Task: estimate the DFT-r2SCAN result for Ag₅In₃O₄ (C2/m) (remark: doubtful: it relaxed to a cell whose proportions differ from the given one's by over 8%).
Answer: average DOS within approximately ±0.4 eV of the Fermi level 0.250 states/eV per atom

Task: estimate the PET-OMat-S (machine-learned potential) result for Co₃Pt₃Fe₂ (P4mm).
Answer: GH 87.48 GPa, polycrystalline Young's modulus (Hill) 219.4 GPa, C11 220.8 GPa, C12 107.4 GPa, C13 116.8 GPa and C33 215.7 GPa

Task: estimate the DFT-r2SCAN result for a two-dimensional structure of SnSb₂Te₄.
Answer: EA 4.1 eV

Q: What does DFT-PBE give for Se (C2/m) (under 4.5 GPa)?
A: The lattice constant a is 6.649 Å, the lattice constant b is 3.760 Å, the unit cell dimension c is 5.162 Å, the volumetric mass density is 6.098 g cm⁻³, the mean nearest-neighbor separation is 2.658 Å and the shortest Se nearest-neighbor distance is 2.645 Å.
Experimentally, Se (phase not stated) at ambient pressure has a density of 4.79 g/cm³ (at STP).